Computed values

Ni4Au [C2/m]; DFT-PBEsol (remark: doubtful: it relaxed to a cell whose proportions differ from the given one's by over 8%); density of states within about 0.4 eV of the Fermi level 1.496 states/eV per atom; spin polarisation near the Fermi level -61.17 %; shear modulus (Hill average) 73.61 GPa; Young's modulus (Hill average) 197.8 GPa; largest spin moment on one atom 0.656 μB; Poisson's ratio (Hill average) 0.343
ZrPtPd2 [P4/mmm]; HISS; volume 16 Å³ per atom
Y4RhAl [F-43m], Ge-on-Al substitution (Ge_Al), 1 in 4; DFT-r2SCAN; density of states within about 0.4 eV of the Fermi level 0.772 states/eV per atom
TiW7 [P4/mmm], Hf-on-Ti substitution (Hf_Ti), 1 in 4; DFT-r2SCAN; lattice constant a 4.485 Å; lattice constant c 6.346 Å; mean distance from the doped site to its 8 nearest neighbours 2.779 Å; change in volume per atom 0.816 %
Ba2CdAsBi [Cmc21], (110) surface, 13.7 Å film; DFT-HSE06; calculated band gap 0.9 eV
SrMo6Se8 [R-3], Cr-on-Mo substitution (Cr_Mo), 1 in 12; DFT-HSE06 (remark: doubtful: the cells may differ in a second way, such as a distortion that only some of them made, so their differences needn't come from the stated change); density of states within about 0.4 eV of the Fermi level 0.259 states/eV per atom
MgRh2Al [Fm-3m], neutral Mg vacancy, 32-atom cell; DFT-r2SCAN; density of states within about 0.4 eV of the Fermi level 0.379 states/eV per atom
InGa2As2Sb(010) [Cm], 4.2 Å film; DFT-HSE06; surface energy 0.4 J/m²
RhCo2NiAg2 [P1]; DFT-HSE06; net magnetic moment 1.0 μB per atom
Tl3In2I5 [C2/m], neutral In-on-Tl antisite (site 2 of 2), 30-atom cell; SOGGA; calculated widest gap near the Fermi level 1.485 eV; calculated gap between filled and empty levels 1.485 eV
ZrTiS2Se2 [Cm]; r2SCAN+D3(BJ); density 4.419 g/cm³; mean distance to the nearest neighbour 2.500 Å; lattice constant a 24.87 Å; lattice constant b 3.609 Å; lattice constant c 6.248 Å; β of the conventional cell 104.5 °
Mg6ZnIn2 [P-62m], Al-on-Mg substitution (Al_Mg) (12-fold site), 1 in 18; rev-vdW-DF2 (remark: doubtful: it includes the strain energy of another functional's geometry); substitution energy 0.2 eV
SrCaAg2 [Pmma], neutral Ca vacancy, 32-atom cell, from the pure elements; DFT-HSE06 (remark: doubtful: it includes the strain energy of another functional's geometry); formation energy 1.7 eV
AuCu2Sn3(11-20) [R-3], 10.9 Å film; DFT-HSE06; calculated band gap 0.0 eV
AuAl(100) [P4/nmm], 10.6 Å film; DFT (LDA); work function 4.8 eV
CaRu4Sn6(001) [I-42m], 4.9 Å film; DFT-PBEsol (remark: doubtful); density of states within about 0.2 eV of the Fermi level 1.312 states/eV per atom
AlB2-type molybdenum diboride, Lu-on-Mo substitution (Lu_Mo), 5.56% Lu; DFT-r2SCAN; density of states within about 0.4 eV of the Fermi level 0.457 states/eV per atom
ScV2Ga4 [I4/mmm], neutral Ga antisite on the vanadium site (Ga_V), 28-atom cell, from the pure elements; DFT-r2SCAN (remark: doubtful: the cells may be in different spin or electronic states, so their differences needn't come from the stated change); formation energy 0.8 eV
MnPdTe4, thin film exposing the (010) face, about 8 Å thick ({11-20} on the underlying hexagonal axes), with Fe for the outermost Mn; DFT-PBEsol; work function 4.7 eV
Ti3Mo2Pt(110) [P4/mmm], 4.4 Å film; DFT-r2SCAN; mean distance to the nearest neighbour 2.579 Å; distance between the film's outermost nuclei 2.186 Å; shortest distance between two atoms 2.569 Å
Ti3V(110) [Cmcm], 10.8 Å film; DFT-HSE06 (remark: doubtful: it includes the strain energy of another functional's geometry); surface energy 2.2 J/m²
thortveitite (Sc2Si2O7) [C2/m], In substituting for Si, 1 in 8; r2SCAN+D3(BJ); net spin moment of the cell 1 μB; largest spin moment on one atom 0.181 μB
IrCu3 [R-3m]; DFT-PBEsol (remark: doubtful); mean Fermi velocity 4.782 10⁵ m/s
Zr2Cu2Ga3 [P21/m], neutral Ga vacancy (3-fold site), 28-atom cell, from the pure elements; DFT-HSE06 (remark: doubtful: it includes the strain energy of another functional's geometry); formation energy 2.2 eV
Zr4NiZn3 [P4/mmm], (110) surface, 6.9 Å film; DFT-HSE06; density of states within about 0.2 eV of the Fermi level 0.725 states/eV per atom
Ni12In2AlGa [I4/mmm]; BEEF-vdW (remark: doubtful: it includes the strain energy of another functional's geometry); formation energy -0.2 eV per atom
TiCo(001) [Cmcm], 4.0 Å film; PET-OMat-S (machine-learned potential); surface energy 1.9 J/m²
Nb6Ru7(10-11) [R-3m], 13.1 Å film; DFT-HSE06; work function 4.0 eV
Li2MgZrSe4 [P2/m], neutral Zr vacancy, 32-atom cell; DFT-r2SCAN; mean outward shift of the defect site's first shell of neighbours 0.067 Å; largest shift of a host atom 0.130 Å
Ni6CuGe [P-6m2], neutral Ni vacancy (V_Ni) (site 2 of 2), 24-atom cell; DFT (LDA) (remark: doubtful); net spin moment of the cell 3.583 μB
LaTl5Te4 [C2/m]; DFT-PBEsol; transverse speed of sound in a polycrystal 0.915 km/s; elastic Debye temperature 93.47 K
CuHg2GaTe2S2 [C2]; DFT-PBEsol; volume 26 Å³ per atom